Calculated properties

r2SCAN gives tetragonal CaLa3Pd12 intermetallic (P4/mmm, no. 123) an interband ε2 at 3 eV of 17 and an interband ε2 at 5 eV of 11.
r2SCAN predicts that tetragonal TaNbFe2 intermetallic (P4/mmm, no. 123) has an interband ε2 at 3 eV of 21 and an interband ε2 at 5 eV of 14.
r2SCAN gives tetragonal LaIr2SnAs (lanthanum iridium tin arsenide) (P4/nmm, no. 129) an interband ε2 at 0.5 eV of 35, an interband ε2 at 0.75 eV of 25, an interband ε2 at 1 eV of 29, an interband ε2 at 1.25 eV of 27, an interband ε2 at 1.5 eV of 19 and an interband ε2 at 2 eV of 13.
r2SCAN gives orthorhombic La2CuAg intermetallic (Pmc21, no. 26) an interband ε2 at 3 eV of 6.6 and an interband ε2 at 5 eV of 4.3.